{"formula": "Mo(110) (clean surface)", "case": "reaction Ru(EtCp)2 → C14H17Ru* + H* (by C-H scission; Ru(EtCp)2 = bis(ethylcyclopentadienyl)ruthenium) at a full inhibitor layer of pyridine (bound by pyridine → C5H4N* + ½ H2; 4.6 per nm²), A = 1.54 nm², P = 10 Pa", "xc": "transition-state theory on r²SCAN+rVV10", "remark": "not checked against measurements; the inhibitors move aside, over an unknown barrier; with estimated vibrations", "activation energy for reaction out of the adsorbed state from the Arrhenius equation at 250 °C [eV]": 1.67, "log10 of the forward prefactor in s⁻¹ at 250 °C, with the adsorbed state as the initial state": 12.9, "log10 of the first-order rate constant for reaction of the adsorbed species, in s⁻¹, at 250 °C": -3.2, "log10(k_rev/s⁻¹) at 250 °C": 8.0, "log10 of the probability of reaction per gas-surface collision at 250 °C": -15.0}
{"formula": "Pt(111) (clean surface)", "case": "reaction [C4H9S]* + HfCl4 → Cl* + [C4H9S]HfCl3 at a full inhibitor layer of butanethiol (bound by BuSH → C4H9S* + ½ H2; 5.4 per nm²), A = 1.67 nm², P = 10 Pa", "xc": "transition-state theory on optB88-vdW//r²SCAN+rVV10", "remark": "not checked against measurements; from a constrained structure, not a true saddle; the products lie above the transition state; with estimated vibrations", "activation energy for reaction out of the adsorbed state from the Arrhenius equation at 250 °C [eV]": 2.10, "log10 of the first-order rate constant for reaction of the adsorbed species, in s⁻¹, at 250 °C": -7.8, "log10 of the probability of reaction per gas-surface collision at 250 °C": -20.5}
{"formula": "Ru(0001) (clean surface)", "case": "reaction [C2H2O2]H* + RuO4 → [C2H2O2]ORuO2(OH)* at a full inhibitor layer of acetic acid (bound by AcOH → C2H3O2* + ½ H2; 7.6 per nm²), A = 1.57 nm², P = 10 Pa", "xc": "transition-state theory on r²SCAN+rVV10", "remark": "not checked against measurements; each molecule is taken to wait as the bound ion; from a constrained structure, not a true saddle; the adsorbed precursor is ionized, so this holds only at about one per cell; with estimated vibrations", "activation energy for reaction out of the adsorbed state from the Arrhenius equation at 250 °C [eV]": 1.31, "log10 of the forward prefactor in s⁻¹ at 250 °C, with the adsorbed state as the initial state": 11.4, "log10 of the first-order rate constant for reaction of the adsorbed species, in s⁻¹, at 250 °C": -1.2, "base-10 logarithm of the per-site forward rate in s⁻¹ at 250 °C, assuming no reverse reaction": -2.4}
{"formula": "amorphous Al₂O₃ with 7.2 OH per 100 Å² of surface", "case": "reaction O-H* + MoOF4 → O-MoOF3* + HF at a full inhibitor layer of acetic acid (bound by AcOH + OH* → C2H3O2* + H2O; 5.4 per nm²), less one molecule per cell,, A = 1.11 nm², P = 10 Pa", "xc": "transition-state theory on HSE06-D3(BJ)//r²SCAN+rVV10", "remark": "not checked against measurements; one patch of a glass that a learned potential made; the reference layer relaxed to a lower form; the slab has a lower form; with estimated vibrations", "activation energy for reaction out of the adsorbed state from the Arrhenius equation at 400 °C [eV]": 1.74, "log10 of the first-order rate constant for reaction of the adsorbed species, in s⁻¹, at 400 °C": 0.2, "log10(k_rev/s⁻¹) at 400 °C": 8.5, "log10 of the probability of reaction per gas-surface collision at 400 °C": -10.2}
{"formula": "Cu2O(100) with 5.6 bridging OH per nm² (a model of copper's native oxide)", "case": "reaction Ru(tmm)(CO)3 → Ru(tmm)(CO)2* + CO (Ru(tmm)(CO)3 = tricarbonyl(trimethylenemethane)ruthenium), 1.43 nm² cell, gas at 10 Pa", "xc": "transition-state theory on rev-vdW-DF2//r²SCAN+rVV10", "remark": "this method missed its lab check on sticking probabilities; the saddle may be that of another motion", "activation energy for reaction out of the adsorbed state from the Arrhenius equation at 250 °C [eV]": 1.46, "log10 of the first-order rate constant for reaction of the adsorbed species, in s⁻¹, at 250 °C": -2.3, "log10(k_rev/s⁻¹) at 250 °C": 7.3, "log10 of the probability of reaction per gas-surface collision at 250 °C": -14.9}
{"formula": "amorphous HfO₂ with 6.7 OH per 100 Å² of surface", "case": "reaction [C2H3O2]* + Hf(OtBu)4 → OtBu* + [C2H3O2]Hf(OtBu)3* (Hf(OtBu)4 = tetrakis(tert-butoxo)hafnium) at a full inhibitor layer of acetic acid (bound by AcOH + OH* → C2H3O2* + H2O; 6.7 per nm²), A = 1.19 nm², P = 10 Pa", "xc": "transition-state theory on rev-vdW-DF2//r²SCAN+rVV10", "remark": "not checked against measurements; crowded by its periodic images; from a constrained structure, not a true saddle; one patch of a glass that a learned potential made; other bonds change too; with estimated vibrations", "activation energy for reaction out of the adsorbed state from the Arrhenius equation at 250 °C [eV]": 2.27, "log10 of the first-order rate constant for reaction of the adsorbed species, in s⁻¹, at 250 °C": -8.7, "base-10 logarithm of the per-site forward rate in s⁻¹ at 250 °C, assuming no reverse reaction": -19.8}
{"formula": "hydroxylated monoclinic ZrO2(-111), with 4.5 bridging OH per nm², carrying the product of O-H* + RuO4 → O-RuO3(OH)*", "case": "reaction RuO3(OH)* + H2 → (RuO3(OH)·H2)* (with its H-H bond parted), A = 1.33 nm², P = 10 Pa", "xc": "transition-state theory on HSE06-D3(BJ)//r²SCAN+rVV10", "remark": "not checked against measurements", "activation energy for reaction out of the adsorbed state from the Arrhenius equation at 250 °C [eV]": 0.10, "log10 of the first-order rate constant for reaction of the adsorbed species, in s⁻¹, at 250 °C": 10.3, "log10(k_rev/s⁻¹) at 250 °C": -24.8, "log10 of the probability of reaction per gas-surface collision at 250 °C": -3.0}
{"formula": "W native oxide, modeled as a-WO₃ with 4.1 OH/nm²", "case": "reaction O-H* + Ru(tmm)(CO)3 → O-Ru(CO)3(tmm·H)* (Ru(tmm)(CO)3 = tricarbonyl(trimethylenemethane)ruthenium) at a full inhibitor layer of acetic acid (bound by AcOH + OH* → C2H3O2* + H2O; 3.4 per nm²), less one molecule per cell,, A = 1.46 nm², P = 10 Pa", "xc": "transition-state theory on r²SCAN+rVV10", "remark": "not checked against measurements; from a constrained structure, not a true saddle; one patch of a glass that a learned potential made; with estimated vibrations", "activation energy for reaction out of the adsorbed state from the Arrhenius equation at 250 °C [eV]": 0.89, "log10 of the forward prefactor in s⁻¹ at 250 °C, with the adsorbed state as the initial state": 13.0, "log10 of the first-order rate constant for reaction of the adsorbed species, in s⁻¹, at 250 °C": 4.4, "log10(k_rev/s⁻¹) at 250 °C": 4.7, "base-10 logarithm of the per-site forward rate in s⁻¹ at 250 °C, assuming no reverse reaction": -2.5}
{"formula": "methylated amorphous SiO2 (a model of SiOCH), with 2.8 Si-CH3 and 1.4 OH per nm²", "case": "reaction O-H* + Ru(dmpd)2 → O-Ru(dmpd)* + Hdmpd (Ru(dmpd)2 = bis(2,4-dimethylpentadienyl)ruthenium) at a full inhibitor layer of acetic acid (bound by AcOH + OH* → C2H3O2* + H2O; 0.7 per nm²), 1.45 nm² cell, gas at 10 Pa", "xc": "transition-state theory on HSE06-D3(BJ)//r²SCAN+rVV10", "remark": "not checked against measurements; a higher saddle may lie on the way; from a constrained structure, not a true saddle; one patch of a glass that a learned potential made; the slab may have a lower form; the true top may be higher; with estimated vibrations", "activation energy for reaction out of the adsorbed state from the Arrhenius equation at 250 °C [eV]": 2.69, "log10 of the first-order rate constant for reaction of the adsorbed species, in s⁻¹, at 250 °C": -11.5, "log10(k_rev/s⁻¹) at 250 °C": 12.4, "log10 of the probability of reaction per gas-surface collision at 250 °C": -24.6}
{"formula": "amorphous Ta₂O₅ with 4.7 OH per 100 Å² of surface", "case": "reaction C2H3O2* + H2 → AcOH + H* at a full inhibitor layer of acetic acid (bound by AcOH + OH* → C2H3O2* + H2O; 3.9 per nm²), A = 1.27 nm², P = 10 Pa", "xc": "transition-state theory on optB88-vdW//r²SCAN+rVV10", "remark": "r2SCAN+rVV10 missed its lab check on layers' densities and losses; one patch of a glass that a learned potential made; the reference surface relaxed to a lower form; the slab has a lower form", "activation energy for reaction out of the adsorbed state from the Arrhenius equation at 250 °C [eV]": 0.90, "log10 of the first-order rate constant for reaction of the adsorbed species, in s⁻¹, at 250 °C": 1.1, "Arrhenius desorption energy E_des of the gaseous product, T = 250 °C [eV]": 1.13, "log10 k_des (k_des in s⁻¹) for the gaseous product at 250 °C": 7.0, "log10 of the probability of reaction per gas-surface collision at 250 °C": -17.8}
{"formula": "NH₂/NH-terminated amorphous Si₃N₄ (4.3 NH₂/nm², 4.3 NH/nm²)", "case": "reaction N-H* + Mo(NtBu)2(NMe2)2 → N-Mo(NtBu)2(NMe2)* + HNMe2 (Mo(NtBu)2(NMe2)2 = bis(tert-butylimido)bis(dimethylamido)molybdenum) at a full inhibitor layer of acetic acid (bound by AcOH + NH2* → C2H3O2* + NH3; 4.3 per nm²), less one molecule per cell,, A = 1.16 nm², P = 10 Pa", "xc": "transition-state theory on rev-vdW-DF2//r²SCAN+rVV10", "remark": "not checked against measurements; an unconfirmed saddle; its edge-sharing tetrahedra may be unusually reactive; one patch of a glass that a learned potential made; the slab has a lower form; with estimated vibrations", "activation energy for reaction out of the adsorbed state from the Arrhenius equation at 250 °C [eV]": 1.74, "log10 of the first-order rate constant for reaction of the adsorbed species, in s⁻¹, at 250 °C": -7.4, "log10(k_rev/s⁻¹) at 250 °C": 10.0, "log10 of the probability of reaction per gas-surface collision at 250 °C": -20.2}
{"formula": "TiN (100), bare", "case": "reaction Mo(NMe2)4 → C8H23MoN4* + H* (by C-H scission, on the surface's metal atoms; Mo(NMe2)4 = tetrakis(dimethylamido)molybdenum), A = 1.16 nm², P = 10 Pa", "xc": "transition-state theory on r²SCAN+rVV10", "remark": "this method missed its lab check on sticking probabilities; crowded by its periodic images; the path was followed in a higher electronic state", "activation energy for reaction out of the adsorbed state from the Arrhenius equation at 250 °C [eV]": 0.21, "log10 of the forward prefactor in s⁻¹ at 250 °C, with the adsorbed state as the initial state": 11.7, "log10 of the first-order rate constant for reaction of the adsorbed species, in s⁻¹, at 250 °C": 9.7, "log10 of the probability of reaction per gas-surface collision at 250 °C": 0.0}
{"formula": "H-terminated Si(100)-(2×1), one H per surface dimer atom", "case": "reaction Si-H* + Mo(NMe2)4 → Si-Mo(NMe2)3* + HNMe2 (Mo(NMe2)4 = tetrakis(dimethylamido)molybdenum), A = 1.18 nm², P = 10 Pa", "xc": "transition-state theory on HSE06-D3(BJ)//r²SCAN+rVV10", "remark": "r2SCAN+rVV10 missed its lab check on sticking probabilities; a higher saddle may lie on the way; an electron probably moves on adsorption", "activation energy for reaction out of the adsorbed state from the Arrhenius equation at 250 °C [eV]": 0.64, "log10 of the first-order rate constant for reaction of the adsorbed species, in s⁻¹, at 250 °C": 7.1}
{"formula": "amorphous TiO₂ with 4.1 OH per 100 Å² of surface", "case": "reaction [C5H13O2Si]* + Ru(tmm)(CO)3 → [C5H13O2Si]Ru(tmm)(CO)2* + CO (Ru(tmm)(CO)3 = tricarbonyl(trimethylenemethane)ruthenium) at a full inhibitor layer of trimethoxy(propyl)silane (bound by Si(nPr)(OMe)3 + H* → SiC5H13O2* + CH4O; 2.0 per nm²), A = 1.46 nm², P = 10 Pa", "xc": "transition-state theory on rev-vdW-DF2//r²SCAN+rVV10", "remark": "not checked against measurements; an unconfirmed saddle; one patch of a glass that a learned potential made; with estimated vibrations", "activation energy for reaction out of the adsorbed state from the Arrhenius equation at 250 °C [eV]": 1.67, "log10 of the first-order rate constant for reaction of the adsorbed species, in s⁻¹, at 250 °C": -3.4, "log10(k_rev/s⁻¹) at 250 °C": 9.9, "log10 of the probability of reaction per gas-surface collision at 250 °C": -16.4}
{"formula": "H-terminated Si₀.₅Ge₀.₅(100)-(2×1) (one H per dimer atom)", "case": "reaction Si-H* + HfCl4 → Si-Cl* + HfHCl3, A = 1.22 nm², P = 10 Pa", "xc": "transition-state theory on r²SCAN+rVV10", "remark": "this method missed its lab check on sticking probabilities; one random arrangement of the alloy", "activation energy for reaction out of the adsorbed state from the Arrhenius equation at 250 °C [eV]": 1.14, "log10 of the forward prefactor in s⁻¹ at 250 °C, with the adsorbed state as the initial state": 12.0, "log10 of the first-order rate constant for reaction of the adsorbed species, in s⁻¹, at 250 °C": 1.1, "log10(k_rev/s⁻¹) at 250 °C": 11.0, "log10 of the probability of reaction per gas-surface collision at 250 °C": -11.3}
{"formula": "W(110) (clean surface)", "case": "reaction MoOCl4 → MoOCl3* + Cl* at a full inhibitor layer of trimethoxy(propyl)silane (bound by Si(nPr)(OMe)3 → SiC5H13O2* + CH2O* + ½ H2; 2.0 per nm²), A = 1.48 nm², P = 10 Pa", "xc": "transition-state theory on optB88-vdW//r²SCAN+rVV10", "remark": "not checked against measurements; each molecule is taken to wait as the bound ion; the adsorbed precursor is ionized, so this holds only at about one per cell; the inhibitors move aside, over an unknown barrier; with estimated vibrations", "activation energy for reaction out of the adsorbed state from the Arrhenius equation at 400 °C [eV]": 0.59, "log10 of the first-order rate constant for reaction of the adsorbed species, in s⁻¹, at 400 °C": 7.4, "base-10 logarithm of the per-site forward rate in s⁻¹ at 400 °C, assuming no reverse reaction": 4.1}
{"formula": "disordered RuO2 layer on Ru(0001), with 3.8 OH per nm² (a model of ruthenium's native oxide)", "case": "reaction OH* + Hacac → acac* + H2O (Hacac = acetylacetone (enol)), 1.57 nm² cell, gas at 10 Pa", "xc": "transition-state theory on optB88-vdW//r²SCAN+rVV10", "remark": "r2SCAN+rVV10 missed its lab check on sticking probabilities; an unconfirmed saddle; its electronic state is in doubt; one patch of a glass that a learned potential made; with estimated vibrations", "activation energy for reaction out of the adsorbed state from the Arrhenius equation at 250 °C [eV]": 0.68, "log10 of the first-order rate constant for reaction of the adsorbed species, in s⁻¹, at 250 °C": 6.4, "log10(k_rev/s⁻¹) at 250 °C": 13.0, "log10 of the probability of reaction per gas-surface collision at 250 °C": -1.9}
{"formula": "bare Cu(111)", "case": "reaction [C2H3O2]* + AlMe3 → Me* + [C2H3O2]AlMe2* (AlMe3 = trimethylaluminium) at a full inhibitor layer of acetic acid (bound by AcOH → C2H3O2* + ½ H2; 6.7 per nm²), 1.48 nm² cell, gas at 10 Pa", "xc": "transition-state theory on r²SCAN+rVV10", "remark": "not checked against measurements; from a constrained structure, not a true saddle; the top may be a constrained point on the way into the layer; with estimated vibrations", "activation energy for reaction out of the adsorbed state from the Arrhenius equation at 250 °C [eV]": 0.17, "log10 of the forward prefactor in s⁻¹ at 250 °C, with the adsorbed state as the initial state": 11.6, "log10 of the first-order rate constant for reaction of the adsorbed species, in s⁻¹, at 250 °C": 9.9, "log10(k_rev/s⁻¹) at 250 °C": -1.8, "base-10 logarithm of the per-site forward rate in s⁻¹ at 250 °C, assuming no reverse reaction": 1.1}
{"formula": "4H-SiC(0001) with 1 ML of OH (one atop each surface Si)", "case": "reaction Ru(tmm)(CO)3 → Ru(tmm)(CO)2* + CO (Ru(tmm)(CO)3 = tricarbonyl(trimethylenemethane)ruthenium), A = 0.98 nm², P = 10 Pa", "xc": "transition-state theory on ωB97M-V//r²SCAN+rVV10", "remark": "r2SCAN+rVV10 missed its lab check on sticking probabilities; a higher saddle may lie on the way; on the hexagonally stacked one of this polytype's two terraces", "activation energy for reaction out of the adsorbed state from the Arrhenius equation at 250 °C [eV]": 1.62, "log10 of the first-order rate constant for reaction of the adsorbed species, in s⁻¹, at 250 °C": -2.3, "log10 of the probability of reaction per gas-surface collision at 250 °C": -15.3}
{"formula": "amorphous MoO3 with 4.1 OH per nm² (a model of molybdenum's native oxide)", "case": "reaction [C6H6N]* + MoCl5 → Cl* + [C6H6N]MoCl4 at a full inhibitor layer of aniline (bound by aniline + OH* → C6H6N* + H2O; 2.7 per nm²), less one molecule per cell,, 1.46 nm² cell, gas at 10 Pa", "xc": "transition-state theory on HSE06-D3(BJ)//r²SCAN+rVV10", "remark": "not checked against measurements; a structure isn't fully relaxed; an inhibitor lifts off the surface, over an unknown barrier; from a constrained structure, not a true saddle; its electronic state is in doubt; one patch of a glass that a learned potential made; with estimated vibrations", "activation energy for reaction out of the adsorbed state from the Arrhenius equation at 400 °C [eV]": 1.01, "log10 of the first-order rate constant for reaction of the adsorbed species, in s⁻¹, at 400 °C": 5.7, "log10 of the probability of reaction per gas-surface collision at 400 °C": 0.0}